Simulation summary

When NaLiMnI4 [No. 82] is calculated with r²SCAN+rVV10 (remark: doubtful), the effective mass of electrons is 3.82 mₑ.

When Mo3S5Te [No. 8] is calculated with vdW-DF, the effective mass of electrons is 0.68 mₑ.

When Cs3K2NaP3H3 [No. 146] is calculated with mTASK, the effective mass of electrons is 0.62 mₑ.

We ran HSE06 on CdZnSiGeAs4 [I-4] and found that its effective mass of electrons is 0.07 mₑ.

When Ge2SnF8 [No. 12] is calculated with LDA, the effective mass of electrons is 1.28 mₑ.

We ran rVV10 on C14N2H6SeS [No. 1] and found that its effective mass of electrons is 0.47 mₑ.

We ran r2SCAN on Ga4Al2PSb3As2 [P1] and found that its effective mass of electrons is 0.07 mₑ.

We ran r2SCAN on Cu2BiSbS2F4 [No. 38] and found that its effective mass of electrons is 0.46 mₑ.